With PBE+D3(BJ), we obtain for neutral Se_Mo (next to 6 S) in hexagonal MoSSe in P-6m2 (biaxial ε_∥ = +0.8% on (0001), 24 atoms/cell) a mean outward shift of the defect site's first shell of neighbours of 0.090 Å and a largest shift of a host atom of 0.129 Å.